Calculated properties

lanthanum yttriate (space group P2/c, #13) | HISS | theoretical E$_g$^dir: 6.248 eV
C$_7$H$_7$NO$_2$Te$_4$ (space group P2$_1$/c, #14) | DFT (LDA) | theoretical energy gap: 0.48 eV
Pd$_{10}$CdGaAs$_2$ (space group Pmmm, #47), +1% biaxial strain in the (100) plane, other dimensions held | DFT-r2SCAN | average nearest-neighbor distance: 2.584 Å | min. Cd–1NN distance: 2.841 Å | maximum first-shell bond length around cadmium: 2.913 Å
Mo$_4$CrW$_5$Co$_2$ (space group C2/m, #12) | DFT-r2SCAN | E$_f$: 0.38 eV/atom
Zn₂KI₅ (space group No. 5) | DFT-PBEsol | lowest optical phonon frequency at Γ (imaginary shown as negative): -27.35 cm^-1 | ε$_∞$ (isotropic average): 3.978 | n$_{avg}$ (long-wavelength limit, mean over directions): 1.994
TiSe$_5$ (space group Cmcm, #63), +2.4% biaxial strain in the (010) plane | r2SCAN+rVV10 (remark: doubtful) | imaginary part of the refractive index at 589 nm: 2.382
Ti$_6$MnSb$_2$ (space group P-62m, #189) | DFT-r2SCAN | density of states N(E) averaged over approximately E$_F$ ± 0.2 eV: 1.010 states/eV per atom
Ga$_2$InB$_2$As$_5$ (space group Imm2, #44) | DFT-r2SCAN | E$_f$: -0.13 eV/atom
Pb$_2$IrBiO$_6$ (space group R-3, #148) | DFT-PBEsol | B$_0$: 118 GPa
C$_5$H$_8$N$_4$O$_4$ (space group Cc, #9), at 2 GPa | SevenNet-0+D3(BJ) (machine-learned potential) | lowest optical phonon frequency at Γ (imaginary shown as negative): 70.33 cm^-1
MgIn2O4 (space group Cmce) | DFT-r2SCAN | electron effective mass: 0.22 mₑ
Lu2O3 (space group Cmcm), -3% biaxial strain in the (010) plane | TASK | optical transition energy (median): 11.12 eV